Computed values

| formula | symmetry | system | theory | remark | result |
|---|---|---|---|---|---|
| BiSb3Se3Te3 | R3m, no. 160 | external pressure of 1.5 GPa | HSE03 | doubtful: the gap is so narrow that the bands may be crossed or inverted | computed band gap 0.11 eV |
| Al3Fe | Pm-3m, no. 221 | -3.6% (110) biaxial strain, out-of-plane dimension fixed | DFT (PBE) | doubtful | mean distance to the nearest neighbour 2.587 Å; shortest distance from Fe to its first shell of neighbours 2.587 Å; longest distance from Fe to its first shell of neighbours 2.684 Å |